First-principles data

According to r2SCAN + spin-orbit coupling, chalcopyrite AgGaS<sub>2</sub> in I-42d has a thermopower S (undoped, a direction, 900 K) of -674 uV/K and an undoped thermopower at 900 K with ∇T along c of -717 uV/K.
At the HSE06 + spin-orbit coupling level, Cu2ZrTe3 in C2/m shows an intrinsic Seebeck coefficient along the direction of highest electrical conductivity at 300 K of 73 uV/K, an intrinsic Seebeck coefficient along the direction of highest electrical conductivity at 600 K of 14 uV/K, an intrinsic Seebeck coefficient along the direction of highest electrical conductivity at 900 K of -12 uV/K, an undoped Seebeck coefficient along the second-best conducting direction at 300 K of 311 uV/K, an undoped Seebeck coefficient along the second-best conducting direction at 600 K of 140 uV/K and an undoped Seebeck coefficient along the second-best conducting direction at 900 K of 84 uV/K.
According to r2SCAN + spin-orbit coupling, Ba<sub>2</sub>Zn<sub>2</sub>Sb<sub>2</sub>O in P6<sub>3</sub>/mmc (remark: The undoped crystal's own electrons and holes change the coefficient by 10 μV/K or more up to 10¹⁹ per cm³ at 900 K, and the second set's often at heavier doping and lower temperature too. Those values hang on the gap, and on giving electrons and holes the same relaxation time. r2SCAN usually makes a gap too narrow. HSE06 gives these bands a gap of 0.85 eV) has a thermopower S (undoped, a direction, 600 K) of -58 uV/K and a thermopower S (undoped, a direction, 900 K) of -111 uV/K.
At the r2SCAN + spin-orbit coupling level, SrYAuSe<sub>3</sub> in P2<sub>1</sub>/m (remark: The undoped crystal's own electrons and holes change the coefficient by 10 μV/K or more up to 10¹⁹ per cm³ at 600 K and up to 10¹⁹ at 900 K, and the second set's often at heavier doping and lower temperature too. Those values, of which some even have their sign reversed, hang on the gap, and on giving electrons and holes the same relaxation time. r2SCAN usually makes a gap too narrow. HSE06 gives these bands a gap of 0.91 eV) shows an intrinsic thermopower at 300 K of -216 uV/K, an intrinsic thermopower at 600 K of -137 uV/K and an intrinsic thermopower at 900 K of -114 uV/K.
According to HSE06 + spin-orbit coupling, BaSb in P-62m has a thermopower S (undoped, a direction, 300 K) of 379 uV/K, a thermopower S (undoped, a direction, 600 K) of 282 uV/K, a thermopower S (undoped, a direction, 900 K) of 246 uV/K, an undoped thermopower at 300 K with ∇T along c of -699 uV/K, an undoped thermopower at 600 K with ∇T along c of -452 uV/K and an undoped thermopower at 900 K with ∇T along c of -378 uV/K.
According to HSE06 + spin-orbit coupling, Hf<sub>2</sub>ZrSe<sub>6</sub> in C2/m has an intrinsic Seebeck coefficient along the direction of highest electrical conductivity at 600 K of 24 uV/K, an intrinsic Seebeck coefficient along the direction of highest electrical conductivity at 900 K of -35 uV/K, an undoped Seebeck coefficient along the second-best conducting direction at 600 K of 90 uV/K, an undoped Seebeck coefficient along the second-best conducting direction at 900 K of 17 uV/K, a thermopower S at 600 K (undoped, direction of third-highest electrical conductivity) of -364 uV/K and a thermopower S at 900 K (undoped, direction of third-highest electrical conductivity) of -146 uV/K.
At the HSE06 + spin-orbit coupling level, BaPb in Cmcm shows an intrinsic thermopower at 300 K of -6 uV/K, an intrinsic thermopower at 600 K of -12 uV/K and an intrinsic thermopower at 900 K of -18 uV/K.
At the r2SCAN + spin-orbit coupling level, Ba₂GaSnP in P2₁/m (remark: The undoped crystal's own electrons and holes change the coefficient by 10 μV/K or more up to 10¹⁹ per cm³ at 300 K, up to 10²⁰ at 600 K and up to 10²⁰ at 900 K, and the second set's often at heavier doping and lower temperature too. Those values hang on the gap, and on giving electrons and holes the same relaxation time. r2SCAN usually makes a gap too narrow. HSE06 gives these bands a gap of 0.25 eV) shows an intrinsic Seebeck coefficient along the direction of highest electrical conductivity at 300 K of 100 uV/K, an intrinsic Seebeck coefficient along the direction of highest electrical conductivity at 600 K of 86 uV/K, an intrinsic Seebeck coefficient along the direction of highest electrical conductivity at 900 K of 68 uV/K, an undoped Seebeck coefficient along the second-best conducting direction at 300 K of -155 uV/K, an undoped Seebeck coefficient along the second-best conducting direction at 600 K of -114 uV/K and an undoped Seebeck coefficient along the second-best conducting direction at 900 K of -94 uV/K.